First-principles data

r2SCAN+U+rVV10 run on PdMnCl6 (P-31c, #163) finished: density = 3.32 g/cm³, energy above competing phases = -35 meV/atom
r2SCAN+U run on KSrTiOsO6 (Fddd) finished: volume = 12.0 Å³ per atom
r2SCAN+rVV10 run on CsGaS2 (I222) finished: formation energy = -1.15 eV per atom
HSE06 run on RbClF2 (I4/mcm) finished: theoretical band gap = 5.15 eV